First-principles data

Rb3K3Cd6As5P (space group P31m, no. 157)
functional: HSE06
energy relative to the composition-weighted average of RbKCd2P2 and RbKCd2As2 in their P-3m1 forms: 0.864 meV atom⁻¹